First-principles data

Crystal; Symmetry; System; Functional; Remark; Result
α-cristobalite SiO2(101) with 4.9 single silanols per nm²; -; "band of the O-H stretch of weakly hydrogen-bonded OH bonded to Si (the lower in wavenumber of 2 such; one mode per cell) at the reacting site before the step O-H* + BCl3 → O-BCl2* + HCl, 1.6 nm² cell"; DFT (PBEsol); not checked against measurements; IR intensity per cell with the field normal to the surface 15 km/mol
reaction Si3H8* → SiH3SiHSiH3* + H* on Si-terminated MnP-type RhSi(011) (axes b < a < c) precovered with 4.4 CH2CHCH2 per nm²; -; supercell area of 1.58 nm²; harmonic transition-state theory on rev-vdW-DF2; "this method missed its lab check on clean surfaces' barriers; the layer rearranges into a higher form than its reference, and a lower one may exist; a pose with a barely broken bond is lower; an adsorbed state may be short-lived; the saddle has no imaginary mode on a rigid slab; the barrier may be too low, as DFT didn't follow the whole path"; log10(k_rev/s⁻¹) at 300 °C, per site at unit coverages -0.3
adsorbate-free Al(111); -; "reaction NH2* → NH* + H* (ligand's decomposition on a metal; following NH3 → NH2* + H), 1.10 nm² supercell"; r2SCAN+rVV10; -; "TS bond length of the N–H bond that is cleaved 1.38 Å; lower bound on the TS imaginary frequency 1462 cm⁻¹"
diniobium nitride; P-31m; Os diffusion by exchange with a vacancy, substitutional on the Nb site, paired with V_Nb; optB86b-vdW on r2SCAN geometries; not checked against measurements; solute–vacancy binding energy (positive = attractive) 0.51 eV
Ge4Se3S; P-1; Ga dopant on a Ge site (Ga_Ge), at the 2i position of the ordered alloy, a site surrounded by 1 S and 2 Se atoms at 2.53 Å on average; r2SCAN+rVV10 with HSE06 band edges; "a charge may not be stable; unreliable, as a larger cell changes the relaxation energy greatly; this method missed its lab check on levels"; "lattice reorganization energy λ (e⁻ capture, initial q = 0) 0.24 eV; mean phonon energy Eph for capture of an electron by the 0 charge state 23 meV"
amorphous indium gallium zinc oxide with an atomic ratio of In:Ga:Zn = 1:4:1; -; "O atom (bonded to 1 In and 2 Ga; 2.98 Å from the defect) at interstitial H (charge -1; as a hydroxyl; nearest metals Ga at 2.3 Å, Ga at 2.5 Å, Ga at 2.5 Å, Ga at 2.9 Å and In at 3.3 Å)"; LAK on r2SCAN geometries; "such values missed their lab check; a learned potential made the glass; metals trap two of the electrons, and in HSE06 such forms are almost never as stable as charge +1; includes a lasting rearrangement of the glass"; ¹⁷O NMR quadrupolar coupling parameter C_Q 4.52 MHz
m-zirconium dioxide; -; interstitial Hf (Hf_i), in the most stable geometry along its diffusion pathway; DFT (PBEsol); "a rival form or path lies close; not checked against measurements"; "ΔV_rel (q = +2, EF = EV) 14.9 Å3; relaxation volume for q = +2, EF at the CBM 16.8 Å3"
initially bare GaN(10-10), after replacing 2 N by 3 O at 1.0 places per nm²; -; reaction 2 N(surface) + 3/2 O2(g) → 3 O(surface) + N2(g), 0.99 nm² supercell; RPBE//r2SCAN+rVV10; not checked against measurements; ΔEr averaged over coverage from 0 to this value -8.17 eV
O vacancy with added S near the amorphous HfO2/amorphous InGaZn4O7 interface; -; 0.2 Å deep in a-HfO2, measured from interface 1; TASK; "one site in one model; a metastable level in HSE06; the defect moves or rebonds away from this site; includes a wider rearrangement of the stack; an unsure charge correction; its depth differs with its charge; the same calculation in HSE06 missed its lab check"; +5/+4 trap level above the valence band edge of amorphous InGaZn4O7 0.87 eV
Si dangling bond with one Ge, one O and one Si neighbour near the interface of HfO2/SiO2 on (001)-oriented Si0.5Ge0.5 strained to Si; -; 0.7 Å into the Si0.5Ge0.5 from interface 1, the upper (001) face of Si0.5Ge0.5 against SiO2, total charge 0, reaction: Si-H → H in one of that atom's back bonds; HSE06 + transition-state theory with a kT/h prefactor; "one path at one site in one model; this method missed its lab check"; "common logarithm of the forward rate coefficient in s⁻¹, with zero-point correction, at 125 °C -14.3; common logarithm of the forward rate coefficient in s⁻¹, with zero-point correction, at 400 °C -2.9"
monoclinic hafnia; P21/c; C-Sn pair (C_O–Sn_Hf), at the O site with 4 Hf neighbors (average distance 2.20 Å), spin moment 2 μB in the 0 charge state and 1 μB in the -1 charge state, with the 0 charge state in a metastable structure; hybrid DFT (HSE06); "one charge is never the lowest (negative U); the host also self-traps holes; such barriers missed their lab check, and real ones can be far lower"; "classical thermal barrier for hole capture from the 1D configuration-coordinate model, starting charge state -1 0.78 eV; hole capture barrier from Marcus theory (initial charge state -1) 0.66 eV"
one O2 molecule on free-standing graphene with a hexavacancy formed by removing one six-membered ring; -; at its physisorption site; rev-vdW-DF2 on r2SCAN+rVV10 geometries; the molecule can also react with the sheet; "net magnetic moment 2 Bohr magnetons; μ_anti,max (PAW sphere) 0.51 Bohr magnetons; maximum local moment magnitude, PAW-sphere integrated 0.82 Bohr magnetons"
reaction Ni(tmeda)Cl2* → Ni(tmeda)Cl* + Cl* on Al/Ni-terminated NiAl(110) precovered with 7.3 CH3 per nm²; -; 1.64 nm² cell, tmeda: tetramethylethylenediamine; optB88-vdW//rev-vdW-DF2; "the same calculation in rev-vdW-DF2 missed its lab check on clean surfaces' barriers; only an estimate, as no saddle converged"; energy barrier for the surface reaction from the adsorbed initial state 0.67 eV
reactant complex of the gas-phase oxidative addition Rh(EtCp)(CO) + H2S → RhH(EtCp)(SH)(CO); -; 2S+1 = 1; r2SCAN-D4//ωB97X-D3(BJ); not checked against measurements; enthalpy at 298 K with respect to the infinitely separated reactants -139.4 kJ mol⁻¹
Ge4SeS3; P-1; P dopant on a S site (P_S), ordered alloy, 2i site 3-fold coordinated by Ge, average bond length 2.44 Å, elemental reservoirs; r2SCAN+rVV10 with HSE06 band edges; not checked against measurements; "formation energy with the Fermi level at midgap 0.89 eV; energetically most favorable charge state, Fermi level halfway between VBM and CBM -1 e"
the aqueous cleavage of the Mo-O bond of MoO2(OH)-OMoO2OH (a cluster model of MoO3) by H3PO4; -; 4 further explicit waters, etchant at 1 mol/L, a path on which the metal first binds the new group; PBE0-D3(BJ)/SMD//B3LYP-D4; "this method missed its lab check; includes the metal's uptake of water; the metal may hold too few waters; forms with a further bridge, which can be much lower, were left out"; relative Gibbs energy of the post-reaction complex (25 °C, separated reactants as zero) -2.8 kJ mol⁻¹